When a tungsten interstitial defect in monoclinic ZrO2 (P21/c, monoclinic) (with the pure elements as reservoirs) is calculated with DFT-HSE06 (remark: a lower state may be missing; a hybrid suits this metal reservoir poorly; not checked against measurements), the formation energy (E_F = E_g/2) is 3.32 eV, the q minimizing the formation energy E_f(q) at E_F = E_g/2 above the VBM is 3 e, the formation energy E_f of the defect with charge +5 for a Fermi level at the top of the valence band is -9.14 eV, the formation energy E_f of the defect with charge +4 for a Fermi level at the top of the valence band is -6.95 eV, the formation energy E_f of the defect with charge +3 for a Fermi level at the top of the valence band is -4.58 eV and the formation energy E_f of the defect with charge +2 for a Fermi level at the top of the valence band is -1.37 eV.
When a zinc interstitial defect in rhombohedral Sb2Te3 (R-3m, rhombohedral) (with the pure elements as reservoirs) is calculated with r²SCAN+rVV10 with HSE06 band edges (remark: an unsure finite-size correction; a lower state may be missing; not checked against measurements), the formation energy (E_F = E_g/2) is 0.49 eV and the q minimizing the formation energy E_f(q) at E_F = E_g/2 above the VBM is 2 e.